* PdCa26S27 [I4/mmm]: DFT-r2SCAN formation energy -2.35 eV per atom
* osmium digermanide [C2/m]: DFT-HSE06 calculated band gap Eg 0.20 eV